Within r2SCAN+rVV10, a Si atom (bonded to 2 H and 2 N, and to N of the surface) of intact adsorbed SiH2(NEt2)2 on adsorbate-free β-Si₃N₄(0001) (adsorption density 0.67 nm⁻²) (remark: the surface is metastable, as it has a lower form; partly dissociated, with a bond stretched by over 18%; at best metastable, as a reacted form is lower) is found to have a r(Si-H) of 1.47 Å, a d_min(Si–N) of 1.93 Å, a distance from Si to its farthest bonded N neighbor of 2.13 Å, a silicon–nitrogen bond distance to the surface of 1.76 Å and a z coordinate relative to the highest non-hydrogen atom of the slab without adsorbate of 1.4 Å.